Computed values

1. LiPbIrF6 (P312, no. 149): r2SCAN meta-GGA density 6.69 g/cm³, energy above competing phases 38 meV/atom, cohesive energy 4.12 eV/atom
2. Zr2FeCoIr4B2 (P4/mbm, no. 127): r2SCAN meta-GGA largest atomic moment 3.25 μB, magnetisation 0.36 T, size of the spin polarisation at Fermi level 52 %, lead of parallel spins over the best other order 37 meV per magnetic atom
3. Gd(OH)3 (P2_1, no. 4), compare: structure: DFT (PBE) band gap in PBE 3.57 eV
4. MnFe2S4 (I-4): DFT (PBE) net moment 0.7 μB per atom
5. Sr2RhH5 (Pmn21): HSE06 hybrid DFT calculated band gap 1.4 eV
6. LiNb3O6 (Immm, no. 71): r2SCAN meta-GGA net moment 0.0 μB per atom
7. LiAg3ZnAl (I4/mmm, no. 139): r2SCAN meta-GGA bulk modulus 89 GPa
8. Si4BiAs5 (P-3m1): HSE06 hybrid DFT calculated least direct gap 1.38 eV
9. ordered Sn0.25Si0.75S2 (C2, no. 5): r2SCAN+rVV10 volume 23 Å³ per atom
10. RbNbO2 (P6_3/mmc, no. 194): r2SCAN+rVV10 volume 13 Å³ per atom
11. Mn2TeO6 (P2_1/c, no. 14), double counting: following, kelvin: 600: PBEsol+DMFT at 600 K magnetic ions' share of the states at the poorer edge of that gap 63 %
12. Dy2Pd2Pb (P4/mbm, no. 127): r2SCAN meta-GGA energy of formation -0.9 eV per atom